compound	symmetry	case	theory	formation energy [eV atom⁻¹]
cubic ZrOS	P2_13, No. 198	-	r2SCAN	-2.80
cubic Rh3Ca4H12	Im-3m, No. 229	-	r2SCAN	-0.67
PaSiBr	R-3m	-	r2SCAN+rVV10	-1.01
Mg2V4O9	C2/c	-	r2SCAN+U	-2.63
Zn(In0.25Al0.75)2Te4	I-4, No. 82	randomly substituted solid solution	r2SCAN+rVV10	-0.53
tetragonal TiSr2Si2O8	P4bm, No. 100	-	r2SCAN	-3.26
In6W0.75Te0.25O12	R-3, No. 148	randomly substituted solid solution	r2SCAN	-1.89
La4V5Si4O22	P-1	-	r2SCAN+U	-3.20
trigonal VCa2O3	P-3m1, No. 164	-	r2SCAN+U	-2.90
Na2IrH7	C2/c	-	r2SCAN+rVV10	-0.30
Cu2CdGeTe3Se	I-42m	random alloy	r2SCAN+rVV10	-0.24
Ba4Se3	R-3m	-	r2SCAN+rVV10	-2.01
monoclinic Co3Ni2O8	C2/m, No. 12	-	r2SCAN	-1.16
AgAlS0.208Se1.792	I-42d	random alloy	r2SCAN	-0.76
InPSb (Sb fraction 0.378)	F-43m, No. 216	randomly substituted solid solution	r2SCAN+rVV10	-0.26
trigonal Ge2As2Te5	P-3m1, No. 164	-	r2SCAN+rVV10	-0.01
tetragonal MoSn2O6	P4_2/mnm, No. 136	-	r2SCAN+U	-1.98
orthorhombic GaZr4N2	Cmcm, No. 63	-	r2SCAN	-1.37
Zn0.625Cu0.375O	P6_3mc, No. 186	randomly substituted solid solution	r2SCAN	-1.19
rhombohedral NbZr3S8	R-3m, No. 166	-	r2SCAN+rVV10	-1.60
orthorhombic ZnBa2S3	Pnma, No. 62	-	r2SCAN+rVV10	-1.98
V0.25Nb0.75B2	P6/mmm, No. 191	randomly substituted solid solution	r2SCAN	-0.74
CaAuP	P63/mmc	-	r2SCAN	-1.01
In0.938V0.062N	P6_3mc, No. 186	randomly substituted solid solution	r2SCAN	-0.14